Computed values

compound; space group; functional; result
ZrNb2N; P4/nmm; r2SCAN; "n(Zr 4d) per atom summed over filled states 2.6; occupied Zr 4d band center relative to the Fermi level -3.35 eV; n(Nb 4d) per atom summed over filled states 4.2; occupied Nb 4d band center relative to the Fermi level -1.83 eV; n(N 2p) per atom summed over filled states 4.1; occupied N 2p band center relative to the Fermi level -5.23 eV"
Pt2PTe2; P63/mmc; r2SCAN+rVV10; "PDOS(EF) of phosphorus 3p orbitals per eV per atom of P 0.32; PDOS(EF) of platinum 5d orbitals per eV per atom of Pt 0.40; PDOS(EF) of tellurium 5s orbitals per eV per atom of Te 0.026; PDOS(EF) of tellurium 5p orbitals per eV per atom of Te 0.58"